compound	system	method	remark	result
a bilayer of GaSe-type GaInS2 (S-In-Ga-S from the bottom) on SnS2 in AbC BccB stacking	sites lettered from the bottom, anions in capitals, strained to a common lattice	HSE06-D3(BJ) on r2SCAN+rVV10 geometries	not checked against measurements; sensitive to the layer spacing, which this method didn't relax	energy relative to AbC AbbA stacking 0.24 meV per unit cell
a bilayer of GaSe-type Ga2SSe (S-Ga-Ga-Se from the bottom) on SnS2 with its upper layer shifted 5/6 of the cell's long diagonal from AbC CaaC stacking	sites lettered from the bottom, anions in capitals, strained to a common lattice, AbC AbbA is at 1/3	r2SCAN+rVV10	not checked against measurements	energy relative to AbC AbbA stacking 44.39 meV per unit cell; interlayer spacing between the facing atomic planes 3.511 Å; electrostatic potential step (vacuum above minus below) 236.3 mV